DFT results

According to PET-MAD (a learned potential), the Ru (10-13) GB with C_i (site 2) + V_Ru (loose site) has a ΔE<sub>seg</sub> per defect of -0.0494 eV, a grain boundary energy per unit area of 2.17 J/m2 and a grain-boundary free volume of 0.797 Å.
At the PET-MAD (a learned potential) level, a Σ = 3 (111) boundary in copper with one atom removed from its spacious site and another from its crowded site (2-fold cell) shows a ΔE<sub>seg</sub> per defect of -1.19 eV and a grain-boundary free volume of -0.00197 Å.
According to PET-MAD (a learned potential), a Σ19(116) grain boundary in Cu with C in hole 1 and C in hole 3 has a ΔE<sub>seg</sub> per defect of -0.0662 eV and a grain-boundary free volume of 0.468 Å.
According to PET-MAD (a learned potential), a Σ3 twist (110) grain boundary in W with P in hole 1 and S for its roomy atom has a ΔE<sub>seg</sub> per defect of -1.14 eV and a grain-boundary free volume of 1.18 Å.